{"compound": "largely disordered AlIr on top of a-HfO2, with 7 interfacial O atoms per nm²", "method": "r²SCAN", "remark": "a learned potential made the glass; this method failed its lab check", "effective work function [eV]": 4.497}
{"compound": "largely disordered La3Ta on amorphous ZrO2", "method": "r²SCAN", "remark": "a learned potential made the glass; this method failed its lab check", "effective work function [eV]": 3.407}
{"compound": "BeNi on amorphous Al2O3", "method": "r²SCAN", "remark": "a learned potential made the glass; this method failed a lab check: effective work function on HfO₂", "effective work function [eV]": 3.970}
{"compound": "Mn3Pt on amorphous HfSiO4", "method": "r²SCAN", "remark": "a learned potential made the glass; this method failed a lab check: effective work function on HfO₂", "effective work function [eV]": 4.453}
{"compound": "crystalline Hf3AlN4 on amorphous HfSiO4 with 4.5 O/nm² between them", "method": "r²SCAN", "remark": "a learned potential made the glass; this method failed its lab check", "effective work function [eV]": 3.777}
{"compound": "Al3Cu on amorphous SiO2", "method": "r²SCAN", "remark": "a learned potential made the glass", "effective work function [eV]": 3.757, "work function Φ of the detached electrode [eV]": 4.154, "unrelaxed work of separation [J m⁻²]": 0.653}
{"compound": "Au3Zr on top of a-Al2O3", "method": "r²SCAN", "remark": "a learned potential made the glass; this method failed a lab check: effective work function on HfO₂", "effective work function [eV]": 4.333}
{"compound": "crystalline Zr3Hf on top of a-HfO2, with 4.5 interfacial O atoms per nm²", "method": "r²SCAN", "remark": "a learned potential made the glass; this method failed its lab check", "effective work function [eV]": 3.478}
{"compound": "HfPd on top of a-HfSiO4", "method": "r²SCAN", "remark": "a learned potential made the glass; this method failed a lab check: effective work function on HfO₂", "effective work function [eV]": 3.936}
{"compound": "largely disordered Hf3Os on top of a-Al2O3, with 2 interfacial O atoms per nm²", "method": "r²SCAN", "remark": "a learned potential made the glass; this method failed its lab check", "effective work function [eV]": 3.674}
{"compound": "crystalline Zr3NbC4 on top of a-Al2O3, with 2 interfacial O atoms per nm²", "method": "r²SCAN", "remark": "a learned potential made the glass; this method failed its lab check", "effective work function [eV]": 3.607}
{"compound": "crystalline W3MoN4 on amorphous Al2O3", "method": "r²SCAN", "remark": "a learned potential made the glass; this method failed its lab check", "effective work function [eV]": 5.119}
{"compound": "crystalline ZrN on top of a-Al2O3, with 2 interfacial O atoms per nm²", "method": "r²SCAN", "remark": "a learned potential made the glass; this method failed its lab check", "effective work function [eV]": 3.825}
{"compound": "crystalline Ti3YC4 on top of a-ZrO2", "method": "r²SCAN", "remark": "a learned potential made the glass; this method failed its lab check", "effective work function [eV]": 3.413}
{"compound": "crystalline W3NbC4 on top of a-ZrO2", "method": "r²SCAN", "remark": "a learned potential made the glass; this method failed its lab check", "effective work function [eV]": 3.937}
{"compound": "crystalline HfTiC2 on amorphous HfO2 with 4.5 O/nm² between them", "method": "r²SCAN", "remark": "a learned potential made the glass; this method failed its lab check", "effective work function [eV]": 3.578}
{"compound": "Sb3Ca on top of a-ZrO2", "method": "r²SCAN", "remark": "a learned potential made the glass; this method failed a lab check: effective work function on HfO₂", "effective work function [eV]": 3.820}
{"compound": "crystalline Ru3Ni on top of a-ZrO2, with 7 interfacial O atoms per nm²", "method": "r²SCAN", "remark": "a learned potential made the glass; this method failed its lab check", "effective work function [eV]": 5.177}
{"compound": "crystalline Ni3Re on amorphous ZrO2 with 7 O/nm² between them", "method": "r²SCAN", "remark": "a learned potential made the glass; this method failed its lab check", "effective work function [eV]": 5.148}
{"compound": "crystalline TiVC2 on top of a-Al2O3, with 4.5 interfacial O atoms per nm²", "method": "r²SCAN", "remark": "a learned potential made the glass; this method failed its lab check", "effective work function [eV]": 4.105}
{"compound": "Sc3Pt on top of a-SiO2", "method": "r²SCAN", "remark": "a learned potential made the glass", "effective work function [eV]": 3.255, "work function Φ of the detached electrode [eV]": 3.037, "unrelaxed work of separation [J m⁻²]": 3.001}
{"compound": "largely disordered BaTi on amorphous Al2O3 with 2 O/nm² between them", "method": "r²SCAN", "remark": "a learned potential made the glass; this method failed its lab check", "effective work function [eV]": 3.243}
{"compound": "crystalline WAlN2 on top of a-HfO2, with 2 interfacial O atoms per nm²", "method": "r²SCAN", "remark": "a learned potential made the glass; this method failed its lab check", "effective work function [eV]": 3.941}
{"compound": "largely disordered NbNi on amorphous Al2O3 with 2 O/nm² between them", "method": "r²SCAN", "remark": "a learned potential made the glass; this method failed its lab check", "effective work function [eV]": 3.720}